Simulation summary

With ωB97M-V/SMD//B3LYP-D4, we obtain for the HF-mediated cleavage, with HCl, of the Si–O bond in the SiO_xN_y cluster Si(NH2)2(OH)–OSiH3 in aqueous solution (reactants plus 3 explicit H2O, preformed etchant complex conc. 1 M, associative mechanism) (remark: this method missed its lab check) an electronic energy of the sixth intermediate relative to the separated reactants (adduct) of -178.7 kJ/mol, an electronic energy of the seventh transition state relative to the separated reactants (Si-O breaks) of -167.6 kJ/mol and an electronic energy of the product complex relative to the isolated reactants of -188.3 kJ/mol.